formula; system; functional; remark; indium-115 quadrupolar coupling C_Q [MHz]; electric-field-gradient (EFG) asymmetry η
InGaZnO₄ quenched into the amorphous state at 3 K ps⁻¹; "In atom (bonded to 5 O; 3.38 Å from the defect) at an O vacancy holding one H (charge -1; as H on metal; the missing O was bonded to 2 In and 1 Zn; nearest metals In at 1.8 Å, In at 1.8 Å, Zn at 2.0 Å, Ga at 3.0 Å and Ga at 3.4 Å)"; DFT (r2SCAN); "such values missed their lab check, which had only other elements; a learned potential made the glass; metals trap two of the electrons, and in HSE06 such forms are almost never as stable as charge +1"; -395; 0.57